HSE06 with spin–orbit coupling predicts that Ag2Ga2Te3S (C2) has a undoped carriers of each sign (900 K) of 5e+15 per cm³.